DFT results

- CdSe (Fm-3m), started as Pnma: r2SCAN+D4 (remark: doubtful) density of electronic states g(E) within roughly 0.4 eV on either side of the Fermi level 0.086 states/eV per atom
- Ge4Li9 (P6_3/mmc, hexagonal), +2.4% uniaxial strain parallel to [0001]: DFT (PBE) density of electronic states g(E) within roughly 0.4 eV on either side of the Fermi level 0.214 states/eV per atom, ΔE vs. the undeformed cell 3.048 meV per atom, stress along the uniaxial loading direction (positive for tension) 2.312 GPa